Calculated properties

DFT (PBEsol) run on Cs2Pt3S2Se2 (Fmm2), -2% biaxial strain in the (001) plane finished: m_h* (harmonic average over directions) = 1.167 m_0, total energy per atom referenced to zero strain = 5.630 meV atom⁻¹, ⟨σ_∥⟩ (tension positive) = -1.619 GPa
DFT (PBE) run on Sn2ZrBa3O9 (Cmmm) (remark: doubtful) finished: m_h* (harmonic average over directions) = 1.110 m_0
vdW-DF-cx run on NbK3O8 (I-42m), on the lattice of Rb3NbO8 (remark: doubtful) finished: m_h* (harmonic average over directions) = 4.553 m_0
PBE+D3(BJ) run on MgSeO (R3) finished: m_h* (harmonic average over directions) = 1.087 m_0
DFT-LDA run on ZnSn3O4 (R3m), at 0.5 GPa finished: m_h* (harmonic average over directions) = 1.224 m_0
DFT (PBEsol) run on AlGa5P6 (Pm), +3% biaxial strain in the (001) plane finished: m_h* (harmonic average over directions) = 0.222 m_0, total energy per atom referenced to zero strain = 20.30 meV atom⁻¹, ⟨σ_∥⟩ (tension positive) = 5.233 GPa
PBE+D3+U run on ZnSnO2 (P4mm), at 1.5 GPa (remark: doubtful) finished: m_h* (harmonic average over directions) = 0.816 m_0
DFT (PBE) run on Bi3AlO6 (Imm2) (remark: doubtful) finished: m_h* (harmonic average over directions) = 0.842 m_0
DFT (PBE) run on Ti2PbBaO6 (Pmm2), +1.5% biaxial strain in the (001) plane finished: m_h* (harmonic average over directions) = 0.934 m_0
PBEsol+D3(BJ) run on Li3Ag2F5 (Immm), -0.8% biaxial strain in the (001) plane finished: m_h* (harmonic average over directions) = 2.215 m_0
DFT (PBE) run on GeSi3 (Pm), -1.5% biaxial strain in the (001) plane finished: m_h* (harmonic average over directions) = 0.187 m_0, total energy per atom referenced to zero strain = 6.113 meV atom⁻¹, ⟨σ_∥⟩ (tension positive) = -3.123 GPa
DFT-LDA run on Sn3TiMg2O10 (Cm), +0.75% biaxial strain in the (001) plane (remark: doubtful) finished: m_h* (harmonic average over directions) = 2.696 m_0